NiSe (space group R-3m), Sb_Ni center, 1 of 14 replaced by rVV10 => substitution energy E_sub 1.24 eV
ZrRhPdAl (space group I-4m2) by DFT (r2SCAN) (remark: doubtful: the average over energy may be far from the value at the Fermi level itself, and can even change the other way) => D(E) averaged from about 0.4 eV below to about 0.4 eV above EF 0.506 states/eV per atom
MgZr3N4 (space group I4/mmm), (100)-oriented surface, 4.5 Å slab by DFT (r2SCAN) => average nearest-neighbor distance 2.171 Å, slab thickness between the outermost nuclei 2.428 Å, shortest interatomic distance 2.088 Å
Mg4AlSn (space group P4/mmm), neutral V_Sn center, 24-atom supercell, elemental reference states by optB88-vdW (remark: doubtful: it includes the strain energy of another functional's geometry) => ΔEf 1.83 eV
La3IrPd2Sn3 (space group P-62m), (10-10)-oriented surface, 19.6 Å slab by BEEF-vdW (remark: doubtful: it includes the strain energy of another functional's geometry) => surface energy per unit area 1.03 J m-2
MgCd2Hg2Te5 (space group R3m), (11-20) surface, 9.2 Å film by r2SCAN+D4 => computed direct band gap 1.493 eV
Co3Cu (space group R-3m), (11-20)-oriented surface, 7.4 Å slab by DFT (r2SCAN) => net magnetic moment μ 1.38 μ_B/atom
PdGeS3 (space group Cmc21), 2D sheet, 1L nanosheet by r2SCAN+rVV10 => EA 4.78 eV
CdSnGe2O6 (space group C2/c), (001)-oriented surface, 5.3 Å slab by DFT-LDA => EA 4.19 eV
SrSn2Se3 (space group P-3m1) by DFT (PBEsol) (remark: without LO-TO splitting) => highest phonon wavenumber at q = 0 (without LO–TO splitting) 164 cm^-1
ordered GaSe0.5S0.5 (space group P2/m), 2D sheet, 1L nanosheet by r2SCAN+D4 => computed bandgap energy 2.57 eV
W2FeB2 (space group P4/mbm), C substituting for B, 1 in 12 by vdW-DF-cx (remark: doubtful: it includes the strain energy of another functional's geometry) => substitution energy E_sub 2.00 eV
K2CoF2Br2 (space group C2/m) by MS-PBEl (remark: doubtful: it includes the strain energy of another functional's geometry) => E_form -1.84 eV per atom
NbVO5 (space group Pnma), H_O center (site 3 of 4), 1 of 20 replaced by DFT (r2SCAN) (remark: doubtful: the moment doesn't fit the electron count, so bands are partly filled on this k-mesh) => M_tot per cell 0.833 μB, maximum local spin moment 0.130 μB
Cu2GeO3 (space group Cc), (010)-oriented surface, 10.6 Å slab by DFT (r2SCAN) => VBM depth below vacuum 6.16 eV
tetragonal WO3 (space group P4/nmm), Fe_W center, dopant: Fe, 12.5% by hybrid DFT (HSE06) (remark: doubtful: the moment doesn't fit the electron count, so bands are partly filled on this k-mesh) => computed maximum gap around the Fermi energy 1.137 eV, computed occupied-unoccupied gap 0.000 eV, M_tot per cell 3.5 μB, maximum local spin moment 1.986 μB; vs measured: undoped WO3 (γ, monoclinic I): band gap = 2.6 eV (298 K)
MgSc2InN (space group P4/mmm), neutral Mg_Sc center, 30-site supercell by HSE12s => D(E) averaged from about 0.4 eV below to about 0.4 eV above EF 0.182 states/eV per atom
Cu3AsSe4 (space group I-42m), Co substituting for As, 1 in 4 by PBEsol+DMFT => largest local d moment surviving at long times in the paramagnet 1.135 μB, largest equal-time local magnetic moment of any d shell 1.828 μB
AgGa4Al3 (space group C2/m), (010) surface, 5.8 Å film by DFT (PBEsol) (remark: doubtful: the cells may differ in a second way, such as a distortion that only some of them made, so their differences needn't come from the stated change) => surface energy per unit area 0.78 J m-2
IrNiCu2Al4 (space group Cmm2), neutral Ir_Ni center, 32-site supercell by DFT (PBEsol) => D(E) averaged from about 0.4 eV below to about 0.4 eV above EF 0.243 states/eV per atom
Cd2SiGeO6 (space group R3) by SCAN => effective mass of electrons 0.26 m0
Rb5Hg19 (space group I4/m), Al_Hg center (4-fold site), 1 of 19 replaced by DFT (PBEsol) => D(E) averaged from about 0.4 eV below to about 0.4 eV above EF 0.383 states/eV per atom
BaTa6O16 (space group Amm2) by r2SCAN+D3(BJ) => computed maximum gap around the Fermi energy 2.766 eV, computed occupied-unoccupied gap 2.766 eV
CaBi2O4 (space group C2/m), Sb_Bi center, 1 of 8 replaced by GW (G₀W₀@HSE06) => computed maximum gap around the Fermi energy 3.214 eV, computed occupied-unoccupied gap 3.214 eV